compound	symmetry	case	method	remark	result	experiment
Lu5In5Te8Se2	R3m	-	r2SCAN with the gap of HSE06, with independent particles	-	film extinction coefficient at 365 nm 2.26; film n at 365 nm 4.24	-
LuCuO3	P-1	-	r2SCAN+U+rVV10	-	atomic volume 12 Å^3/atom	-
NbMoSi4	P4/mmm	-	r2SCAN meta-GGA	-	electrical resistivity at 300 K 18 μΩ-cm	-
MgPdF6	P-31c	-	r2SCAN meta-GGA	-	E_f -2.4 eV/atom	-
Ba3Ti2O7	Fmm2	-	r2SCAN meta-GGA	-	G-modulus 53 GPa; E-modulus 135 GPa	-
LaGeSbO6	P312	wavelength: 193, thickness: 1200, diameter: 40, bias: 3, gap: HSE06, bands: semilocal	a photodiode's simulation (drift-diffusion, with HSE06's gap and AMSET on r2SCAN's bands)	-	bandwidth (BW) as a photodiode 7.17 GHz; quantum efficiency under 193 nm illumination 100 %; bandwidth-efficiency product 7.17 GHz; saturation current density J_sat 1320.4 A/cm²	-
SiP (silicon phosphide)	P-3m1	-	r2SCAN+rVV10	-	G-modulus 27 GPa; E-modulus 66 GPa	-
MoO3 (molybdenum trioxide)	P63	-	HSEsol	-	static k value 15	MoO3 (Pnma): static permittivity = 17 (at 1 kHz)
perovskite calcium ferrate(IV)	Pnma	(0 0 1) surface plane	r2SCAN meta-GGA	-	surface energy γ 1.2 J/m²	-
ZrI2 (zirconium diiodide)	P63/mmc	-	r2SCAN+rVV10	-	mass per unit volume 6.19 g/cc; signed distance to the hull of all other phases (positive above) 22 meV per atom; atomisation energy per atom 3.99 eV/atom	-
CuHg2InS4	I-42m	temperature: 300	Boltzmann equation in r2SCAN	without scattering by electrons	directionally averaged lattice contribution to the thermal conductivity at 300 K (DFT, r2SCAN) 1.56 W/m-K; minimum over directions of the lattice thermal conductivity κ_l at 300 K from r2SCAN Boltzmann transport 0.94 W/m-K; r2SCAN Boltzmann-transport lattice thermal conductivity anisotropy (highest/lowest direction) at 300 K 1.97	-
SnGeTe2	R3m	temperature: 600, bands: hse06, carriers: holes, doping: 19	phonons at Γ and the response to a field (r2SCAN+rVV10)	-	static permittivity entered in the AMSET transport calculation 168.7; effective energy of the polar optical phonons 17 meV	-
ScRhO3	R3c	temperature: 300, grain: 20, mass of: Sc, mass: 102.9	Boltzmann equation in r2SCAN, with Sc's mass set to 102.9	-	wave-like tunneling fraction of the lattice thermal conductivity at 300 K from the Boltzmann transport equation in r2SCAN with the mass of one element altered 1.08 %; Γ_4ph/Γ_total of heat-carrying phonons at 300 K (r2SCAN, BTE, mass of one element changed) 3.0 %; mean free path above which phonons carry half of the heat at 300 K (Boltzmann transport equation, r²SCAN, altered mass for one element) 98.3 nm; lattice thermal conductivity along the a axis at 300 K from the Boltzmann transport equation in r2SCAN with the atomic mass of one element changed 19.55 W/m-K; κ_L along b at 300 K (r2SCAN, phonon BTE, modified mass for one element) 19.55 W/m-K; c-axis lattice thermal conductivity at 300 K from the Boltzmann transport equation in r2SCAN with the atomic mass of one element altered 26.33 W/m-K	-
SrThP2	R-3m	-	DD-RSH-CAM with spin-orbit coupling	-	calculated E_g^dir − E_g (DD-RSH-CAM) 0.29 eV	-
Sr8In3	P-1	-	r2SCAN meta-GGA	-	mass per unit volume 3.86 g/cc; atomisation energy per atom 2.33 eV/atom	-
Ge2Te3	R-3	-	HSE06 hybrid DFT	-	calculated energy gap 1.3 eV	-